Simulation summary

orthorhombic Y₄Ir₁₃Si₉ [Pmmn, orthorhombic]; r2SCAN; computed fundamental gap including spin–orbit effects: 0.00 eV
Ag5Sb [C2/m]; r2SCAN; (ρλ)_max (worst transport axis): 18.3 ×10⁻¹⁶ Ω m²
Y4CTe3 [Cmmm]; r²SCAN+rVV10; shear modulus μ: 45.3 GPa; Young's modulus: 113 GPa; Poisson ratio: 0.24; mass density: 6.00 g/cc; B: 73.2 GPa; universal anisotropic index: 0.46
monoclinic sodium hydrosulfide [P2₁/m, monoclinic]; r2SCAN; mean Bader charge on sodium atoms: 0.87 e; mean Bader charge on hydrogen atoms: -0.09 e; mean Bader charge on sulfur atoms: -0.77 e
C19H14O4 [P-1]; r²SCAN+rVV10; V/N: 9.2 Å^3/atom
monoclinic HoIBr₂ [C2/m, monoclinic]; r²SCAN+rVV10; electron effective mass at 2° from [101]: 0.63 m_0; effective electron mass in the b direction: 0.64 m_0; electron effective mass at 4° from [101̄]: 2.2 m_0
tetragonal FeAu₄ [I4/mmm, tetragonal]; r2SCAN; real permittivity ε′ at 633 nm: -10; imaginary part of the dielectric constant at a wavelength of 633 nm: 11
h-BN-type zinc oxide; r2SCAN; incompressibility: 155 GPa [measured: ZnO (wurtzite, P63mc): bulk modulus = 139 GPa]
monoclinic Y₅Ag [C2/m, monoclinic]; r2SCAN; nearest-neighbour Y–Ag distance: 3.06 Å; shortest Y–Y bond length: 3.39 Å
Na2CaSbH [P4/mmm]; r²SCAN shifted to the HSE06 gap; computed optical absorption onset relative to Eg: 1.05 eV; direct absorption edge (α = 10 μm⁻¹): 2.18 eV; optical absorption coefficient for vertical transitions at a wavelength of 589 nm: 0.00 per μm; limiting efficiency of a 0.5-micrometre-thick solar cell based on the direct absorption spectrum: 8.3 %
Ca(H2PO2)2 [C2/c]; r²SCAN+rVV10; hole band mass in a direction inclined at 15° to [100]: 1.6 m_0; effective hole mass along a direction tilted 15° from the normal to the a–b plane: 5.3 m_0; effective mass of holes in the b direction: 8.4 m_0
tetragonal BaIrZn₂In [P4/mmm, tetragonal]; r2SCAN; mean Bader charge on barium atoms: 1.25 e; mean Bader charge on iridium atoms: -1.43 e; mean Bader charge on zinc atoms: 0.05 e; mean Bader charge on indium atoms: 0.08 e